Simulation summary

formula	symmetry	method	VB spin splitting [meV]	valence-band spin-splitting coefficient α [eV Å]	energy separation of the spin-split conduction bands [meV]	spin-splitting strength α in the conduction band [eV Å]
SrCdPF	P4/nmm, #129	r2SCAN with spin–orbit coupling	0.00	0.00	0.00	0.00